DFT results

HSE06 (relaxed in HSE06) predicts that an O vacancy in amorphous InGaZnO4 of low density (4.75 g/cm³) (mean over samples, Fermi level at the conduction band minimum, against ½O2) (remark: a learned potential made the glass; not checked against measurements) has an E_form (q = +2, most stable site) of 2.84 eV and an E_form (q = 0, most stable site) of 2.38 eV.